crystal	symmetry	method	remark	formation energy [eV/atom]
SrCa4Mg	#123	SevenNet-0 (machine-learned potential)	-	0.0
NbTi5C6	#164	PBEsol+SOC	doubtful: it includes the strain energy of another functional's geometry	-0.9